Simulation summary

| Compound | Space group | System | Functional | Remark | Result | experiment |
|---|---|---|---|---|---|---|
| Mg1 Nd2 Se4 | Fd3̄m | - | r²SCAN+rVV10 | - | atomic volume 30 Å^3/atom | - |
| Sn1 V5 | Cmmm | - | DFT (r2SCAN) | - | maximum magnetic moment on an individual atom 1.00 μB; magnetization 0.00 T; abs((N_↑ − N_↓)/(N_↑ + N_↓)) at E_F 0.00 % | - |
| YHf3N4 | R-3m | (01-18) surface | DFT (r2SCAN) | - | H₂ adsorption energy ΔE_ads in the molecular state from r2SCAN -0.11 eV | - |
| Li3Sc5Te8 | R-3m | - | r²SCAN+rVV10 | - | E_form -1.4 eV per atom | - |
| BiTh2N2 | I4/mmm | (103) surface | DFT (r2SCAN) | - | E_surf 0.9 J/m^2 | - |
| Cu4 Dy4 K2 Se9 | C2/m | neutral Cu vacancy | DFT (r2SCAN) | 4f moments left out | vacancy-induced Δμ_tot 0.00 μB | - |
| Si4 Th2 Zr3 | P2₁/c | - | DFT (r2SCAN) | - | bulk elastic modulus 121 GPa | - |
| Al8 Cu4 Dy1 | I4/mmm | - | revTPSS | - | density 5.43 g cm⁻³; total DOS at the Fermi energy 0.26 per eV per atom | - |
| H5 Ni1 Sr2 | I4mm | - | r²SCAN+rVV10 | - | maximum magnetic moment on an individual atom 0.68 μB; magnetization 0.00 T; min(E_non-FM) − E_FM -54 meV per magnetic atom | - |
| Ag2 Hg1 S3 Se1 Si1 | Cm | - | DFT (r2SCAN) | - | minimum site-exchange energy of two unlike atoms 0.12 eV | - |
| Tb2SeS | R3m | - | DFT (r2SCAN) | - | atomic volume 23 Å^3/atom | - |
| Nd1 Ni2 Sn2 | P4/nmm | - | RPBE | +1.03 eV and +0.94 eV on other faces | ΔE_H* − ΔE_CO* from RPBE 1.14 eV | - |
| Cl2 K4 S1 | I4₁/amd | start: r²SCAN | G₀W₀@r²SCAN | - | smallest vertical quasi-particle gap at the G₀W₀ level with an r²SCAN reference 4.81 eV; energy difference between the lowest direct and fundamental quasiparticle gaps (G₀W₀, r²SCAN starting point) 0.08 eV | - |
| cotunnite-type SnCl2 | Pnma | - | hybrid DFT (HSE06) | - | computed direct gap E_g^dir 4.17 eV; computed E_g^SOC 3.86 eV | band gap 3.9 eV |
| Hf1 Mo1 N2 | P6₃/mmc | - | DFT (r2SCAN) | - | atomic volume 11 Å^3/atom | - |
| O1 Rb1 Tl1 | C2/m | (311̄) surface plane | HSE06, as a correction to r²SCAN+rVV10 | - | HSE06 ionisation potential (IP) 3.57 eV; EA (HSE06) 1.58 eV | - |
| PtSe4 | P21/c | - | r²SCAN+rVV10 | - | atomic volume 23 Å^3/atom | - |
| Rb2Pb2Se3 | C2/c | neutral Se vacancy, Se-rich | r²SCAN+rVV10 | - | ΔE_f 2.6 eV | - |
| Mg2ZnBN3 | P63/mmc | - | DFT (r2SCAN) | - | net magnetization 0.0 Bohr magnetons per atom | - |
| zircon-type hafnium(IV) silicate | - | ion: O, by: vacancy, directions: 3 | a learned potential (on structures that it relaxed and DFT didn't) | here with no correction for the supercell's size | O vacancy migration barrier for 3D diffusion (machine-learning potential) 1.32 eV | - |
| BiPtTe | P213 | (210) surface | RPBE | - | work function Φ 4.2 eV | - |
| B4 Mn3 Mo1 W2 | Amm2 | (001) surface plane | DFT (r2SCAN) | - | E_surf 3.1 J/m^2 | - |
| La3HfSb5 | P63/mcm | - | r²SCAN+rVV10 | - | minimum site-exchange energy of two unlike atoms 3.06 eV | - |
| G-phase Zr₆Co₇Al₁₆ | - | (100) surface plane | DFT (r2SCAN) | - | E_surf 2.1 J/m^2 | - |
| B2 YIr | Pm3̄m | (110) surface plane | RPBE | - | RPBE-calculated nitrogen adsorption energy ΔE_N* -0.55 eV | - |
| Nb4SiC2 | Cmcm | (130) surface | DFT (r2SCAN) | - | E_ad of H using r²SCAN -1.24 eV | - |
| Ni1 Pt7 | Fm3̄m | - | DFT (r2SCAN) | - | atomic volume 15 Å^3/atom | - |
| Ba1 S4 Sn3 | P2₁/m | - | HSE06+D3 | - | computed E_g 1.1 eV | - |
| Na2 Se4 Sn1 Zn1 | I4̄ | (301) surface plane | DFT (r2SCAN) | perhaps lowered by a distortion | E_surf 0.3 J/m^2 | - |
| Al1 Li2 Pd1 | F4̄3m | (110) surface plane | DFT (r2SCAN) | - | E_surf 1.0 J/m^2 | - |
| As2 S2 Se1 | R3̄m | (112̄3) surface plane | r²SCAN+rVV10 | perhaps lowered by a distortion | E_surf 0.2 J/m^2 | - |
| Cd2TeSe | P-4m2 | - | hybrid DFT (HSE06) | - | computed direct gap E_g^dir 1.32 eV; computed E_g^SOC 1.07 eV | - |